DFT results

Within GGA-PBEsol, cadmium iron oxide spinel ferrite is found to have a lattice constant a of 8.354 Å. When it is measured, a = 8.748 Å (spinel).
indium(III) nitride was studied in LAK, where its lattice constant a equals 3.589 Å and its lattice constant c equals 5.787 Å. When it is measured, a = 3.545, c = 5.703 Å (wurtzite).